First-principles data

LaZn₂ (#74), structure optimized with r2SCAN, axes chosen so that b > c > a | PBEsol + Boltzmann transport with a constant relaxation time (remark: the same calculation in r2SCAN missed its lab check on Hall coefficients for a constant mean free path) | ordinary weak-field Hall coefficient at 295 K (negative if electron-like) (field along a) -0.226 ×10⁻¹⁰ m³/C | ordinary weak-field Hall coefficient at 295 K (negative if electron-like) (field along b) -5.00 ×10⁻¹⁰ m³/C | ordinary weak-field Hall coefficient at 295 K (negative if electron-like) (field along c) 2.33 ×10⁻¹⁰ m³/C | ordinary weak-field Hall coefficient at 295 K (negative if electron-like) (averaged over directions) -0.966 ×10⁻¹⁰ m³/C
Ta₅Ge₃B (#193), DFT-r2SCAN optimised crystal structure | HSE06 + Boltzmann transport with a constant mean free path (remark: the same calculation in r2SCAN missed its lab check; a component's sign depends on the scattering that is assumed) | ordinary weak-field Hall coefficient at 295 K (negative if electron-like) (field along a) -1.57 ×10⁻¹⁰ m³/C | ordinary weak-field Hall coefficient at 295 K (negative if electron-like) (field along c) 1.97 ×10⁻¹⁰ m³/C | ordinary weak-field Hall coefficient at 295 K (negative if electron-like) (averaged over directions) -0.392 ×10⁻¹⁰ m³/C
L10 CuAu, DFT-r2SCAN optimised crystal structure | LAK + Boltzmann transport with a constant relaxation time (remark: the same calculation in r2SCAN missed its lab check on Hall coefficients for a constant mean free path; the lattice has imaginary phonons at 295 K in one or more functionals) | ordinary weak-field Hall coefficient at 295 K (negative if electron-like) (field along a) -0.648 ×10⁻¹⁰ m³/C | ordinary weak-field Hall coefficient at 295 K (negative if electron-like) (field along c) -0.367 ×10⁻¹⁰ m³/C | ordinary weak-field Hall coefficient at 295 K (negative if electron-like) (averaged over directions) -0.554 ×10⁻¹⁰ m³/C
ZrHg₃ (#221), DFT-r2SCAN optimised crystal structure | LAK + Boltzmann transport with a constant mean free path (remark: the same calculation in r2SCAN missed its lab check; the lattice has imaginary phonons at 295 K in one or more functionals; the mean Hall coefficient's sign depends on the scattering that is assumed) | ordinary weak-field Hall coefficient at 295 K (negative if electron-like) 1.81 ×10⁻¹⁰ m³/C
Zr5Sn3Si (P63/mcm), r2SCAN structure | LAK + Boltzmann transport with a constant mean free path (remark: the same calculation in r2SCAN missed its lab check; so anisotropic that a polycrystal's value can lie far from the mean) | ordinary weak-field Hall coefficient at 295 K (negative if electron-like) (field along a) -1.17 ×10⁻¹⁰ m³/C | ordinary weak-field Hall coefficient at 295 K (negative if electron-like) (field along c) -2.11 ×10⁻¹⁰ m³/C | ordinary weak-field Hall coefficient at 295 K (negative if electron-like) (averaged over directions) -1.48 ×10⁻¹⁰ m³/C
Ni3Sn-type La₃Al, DFT-r2SCAN optimised crystal structure | r2SCAN + Boltzmann transport with a constant mean free path (remark: this method missed its lab check; a component's sign depends on the scattering that is assumed) | ordinary weak-field Hall coefficient at 295 K (negative if electron-like) (field along a) -0.400 ×10⁻¹⁰ m³/C | ordinary weak-field Hall coefficient at 295 K (negative if electron-like) (field along c) -2.71 ×10⁻¹⁰ m³/C | ordinary weak-field Hall coefficient at 295 K (negative if electron-like) (averaged over directions) -1.17 ×10⁻¹⁰ m³/C
Ta₅As₄ (#87), DFT-r2SCAN optimised crystal structure | r2SCAN + Boltzmann transport with a constant mean free path (remark: this method missed its lab check; so anisotropic that a polycrystal's value can lie far from the mean) | ordinary weak-field Hall coefficient at 295 K (negative if electron-like) (field along a) 1.70 ×10⁻¹⁰ m³/C | ordinary weak-field Hall coefficient at 295 K (negative if electron-like) (field along c) -27.4 ×10⁻¹⁰ m³/C | ordinary weak-field Hall coefficient at 295 K (negative if electron-like) (averaged over directions) -7.99 ×10⁻¹⁰ m³/C
BaPdAs (#187) | r2SCAN + Boltzmann transport with electron-phonon scattering (remark: this method missed its lab check on Hall coefficients for a constant mean free path; without dispersion, so weakly bound layers or chains may lie too far apart; so anisotropic that a polycrystal's value can lie far from the mean) | ordinary weak-field Hall coefficient at 295 K (negative if electron-like) (field along a) 4.39 ×10⁻¹⁰ m³/C | ordinary weak-field Hall coefficient at 295 K (negative if electron-like) (field along c) 5.62 ×10⁻¹⁰ m³/C | ordinary weak-field Hall coefficient at 295 K (negative if electron-like) (averaged over directions) 4.80 ×10⁻¹⁰ m³/C | phonon-limited Hall mobility at 295 K (from the means over directions) 16 cm²/(V s)
Lu₃Ni₈Al (#194), DFT-r2SCAN optimised crystal structure | PBEsol + Boltzmann transport with a constant mean free path (remark: the same calculation in r2SCAN missed its lab check) | ordinary weak-field Hall coefficient at 295 K (negative if electron-like) (field along a) -1.27 ×10⁻¹⁰ m³/C | ordinary weak-field Hall coefficient at 295 K (negative if electron-like) (field along c) 13.8 ×10⁻¹⁰ m³/C | ordinary weak-field Hall coefficient at 295 K (negative if electron-like) (averaged over directions) 3.75 ×10⁻¹⁰ m³/C
Ti₂Ni₂In (#136), DFT-r2SCAN optimised crystal structure | LAK + Boltzmann transport with a constant relaxation time (remark: the same calculation in r2SCAN missed its lab check on Hall coefficients for a constant mean free path; so anisotropic that a polycrystal's value can lie far from the mean) | ordinary weak-field Hall coefficient at 295 K (negative if electron-like) (field along a) 3.62 ×10⁻¹⁰ m³/C | ordinary weak-field Hall coefficient at 295 K (negative if electron-like) (field along c) 7.23 ×10⁻¹⁰ m³/C | ordinary weak-field Hall coefficient at 295 K (negative if electron-like) (averaged over directions) 4.82 ×10⁻¹⁰ m³/C
YAu (Cmcm), r2SCAN structure, axes a < c < b | r2SCAN with spin–orbit coupling + Boltzmann transport with a constant mean free path (remark: the same calculation in r2SCAN missed its lab check; the mean Hall coefficient's sign depends on the scattering that is assumed) | ordinary weak-field Hall coefficient at 295 K (negative if electron-like) (field along a) -2.00 ×10⁻¹⁰ m³/C | ordinary weak-field Hall coefficient at 295 K (negative if electron-like) (field along b) 1.62 ×10⁻¹⁰ m³/C | ordinary weak-field Hall coefficient at 295 K (negative if electron-like) (field along c) 1.02 ×10⁻¹⁰ m³/C | ordinary weak-field Hall coefficient at 295 K (negative if electron-like) (averaged over directions) 0.211 ×10⁻¹⁰ m³/C
NbPSe (#71), r2SCAN-relaxed structure, a < b < c | r2SCAN + Boltzmann transport with a constant mean free path (remark: this method missed its lab check; a component's sign depends on the scattering that is assumed; so anisotropic that a polycrystal's value can lie far from the mean) | ordinary weak-field Hall coefficient at 295 K (negative if electron-like) (field along a) -1.23 ×10⁻¹⁰ m³/C | ordinary weak-field Hall coefficient at 295 K (negative if electron-like) (field along b) -7.44 ×10⁻¹⁰ m³/C | ordinary weak-field Hall coefficient at 295 K (negative if electron-like) (field along c) -4.34 ×10⁻¹⁰ m³/C | ordinary weak-field Hall coefficient at 295 K (negative if electron-like) (averaged over directions) -4.33 ×10⁻¹⁰ m³/C
Heusler Ni₂ZrIn (#225), DFT-r2SCAN optimised crystal structure | PBEsol + Boltzmann transport with a constant mean free path (remark: the same calculation in r2SCAN missed its lab check; the mean Hall coefficient's sign depends on the scattering that is assumed) | ordinary weak-field Hall coefficient at 295 K (negative if electron-like) 0.049 ×10⁻¹⁰ m³/C
CaPtCd (Pnma), r2SCAN structure, axes b < a < c | HSE06 + Boltzmann transport with a constant mean free path (remark: the same calculation in r2SCAN missed its lab check) | ordinary weak-field Hall coefficient at 295 K (negative if electron-like) (field along a) 0.244 ×10⁻¹⁰ m³/C | ordinary weak-field Hall coefficient at 295 K (negative if electron-like) (field along b) -3.44 ×10⁻¹⁰ m³/C | ordinary weak-field Hall coefficient at 295 K (negative if electron-like) (field along c) -1.40 ×10⁻¹⁰ m³/C | ordinary weak-field Hall coefficient at 295 K (negative if electron-like) (averaged over directions) -1.53 ×10⁻¹⁰ m³/C
Hf5Sn3 (P63/mcm), r2SCAN structure | PBEsol + Boltzmann transport with a constant mean free path (remark: the same calculation in r2SCAN missed its lab check) | ordinary weak-field Hall coefficient at 295 K (negative if electron-like) (field along a) -2.88 ×10⁻¹⁰ m³/C | ordinary weak-field Hall coefficient at 295 K (negative if electron-like) (field along c) 5.72 ×10⁻¹⁰ m³/C | ordinary weak-field Hall coefficient at 295 K (negative if electron-like) (averaged over directions) -0.009 ×10⁻¹⁰ m³/C
LiB (lithium monoboride) (#194), DFT-r2SCAN optimised crystal structure | PBEsol + Boltzmann transport with a constant relaxation time (remark: the same calculation in r2SCAN missed its lab check on Hall coefficients for a constant mean free path; the lattice has imaginary phonons at 295 K in one or more functionals; the mean Hall coefficient's sign depends on the scattering that is assumed; so anisotropic that a polycrystal's value can lie far from the mean) | ordinary weak-field Hall coefficient at 295 K (negative if electron-like) (field along a) 0.801 ×10⁻¹⁰ m³/C | ordinary weak-field Hall coefficient at 295 K (negative if electron-like) (field along c) 7.15 ×10⁻¹⁰ m³/C | ordinary weak-field Hall coefficient at 295 K (negative if electron-like) (averaged over directions) 2.92 ×10⁻¹⁰ m³/C